DFT results

Mg3PdSn in No. 51 by r2SCAN → atomic volume 20.6 Å^3/atom
W5Mo4Cr in No. 123 by r2SCAN → N_5d(EF) of W in states/(eV·W atom) 0.29, N_4d(EF) of Mo in states/(eV·Mo atom) 0.58, N_3d(EF) of Cr in states/(eV·Cr atom) 0.84
Hf2MnAl3 in No. 194 by r2SCAN → stiffness coefficient c11 256 GPa, stiffness coefficient c12 46.4 GPa, stiffness coefficient c13 59.0 GPa, stiffness coefficient c33 248 GPa, stiffness coefficient c44 100 GPa
BiMg2MnO6 in Cmcm by r2SCAN+U → Weiss temperature θW 3.2 K
La8In2Sn in No. 71 by r2SCAN → nearest-neighbour La–In distance 3.38 Å, nearest-neighbour La–La distance 3.39 Å, nearest-neighbour La–Sn distance 3.44 Å
RuIrTe4 in P21/c by r2SCAN → density of states at the Fermi energy including spin-orbit interaction 0.66 per eV per atom
FeRhPd2Pt2 in No. 26 by r2SCAN → electronic DOS at the Fermi energy 0.80 per eV per atom
rock-salt scandium antimonide by r2SCAN+rVV10 → density of states at the Fermi energy including spin-orbit interaction 0.15 per eV per atom
ZrPt in No. 63 by r2SCAN → σ_abs/V for a small spherical nanoparticle in water at λ = 400–700 nm 15 μm²/μm³, σ_abs/V for a small spherical nanoparticle in water at λ = 700–1350 nm 5.3 μm²/μm³
Ca3AlAs3 in No. 62 by r2SCAN → conduction-band effective mass 0.36 m_e
Sc2CrC2 in C2/m by r2SCAN → principal component of the electric field gradient at the chromium site -11.8 ×10²¹ V/m², EFG asymmetry parameter η at the Cr site 0.96, Cr NQCC (absolute value) 42.9 MHz, highest ν_NQR(Cr) 24.5 MHz
Zr3SiO in No. 63 by r2SCAN → stiffness coefficient c11 250 GPa, stiffness coefficient c12 119 GPa, stiffness coefficient c13 113 GPa, stiffness coefficient c22 224 GPa, stiffness coefficient c23 103 GPa, stiffness coefficient c33 331 GPa
Mg2AgBi in P4/mmm by r2SCAN → ωp 6.34 eV, rms electron group velocity at EF 11.4 ×10⁵ m/s, interconnect figure of merit ρλ 14.7 ×10⁻¹⁶ Ω m², minimum unscreened plasma frequency 5.61 eV, highest plasma frequency ωp in any direction 6.67 eV, resistivity–mean free path product along the best axis 13.8 ×10⁻¹⁶ Ω m²
MnSnMoO6 in P42nm, 119Sn Mössbauer spectrum by r2SCAN → tin isomer shift referenced to SnO2 or CaSnO3 0.17 mm/s, Sn Mössbauer ΔEQ 0.80 mm/s, principal component of the electric field gradient at the tin site -8.43 ×10²¹ V/m², EFG asymmetry parameter η at the Sn site 0.95
Sr5Ge2P6 in No. 55 by r2SCAN+rVV10 → ⟨q_Bader⟩(Sr) 1.43 e, ⟨q_Bader⟩(Ge) 0.55 e, ⟨q_Bader⟩(P) -1.37 e
LiNpO2(AsO4) in P-1 by r2SCAN → ΔE_hull 0.0 meV atom⁻¹, cohesive energy (E_coh) 5.18 eV/atom, mass density 5.36 g/cm3, formation energy E_f calculated with spin–orbit coupling (SOC) -2.318 eV/atom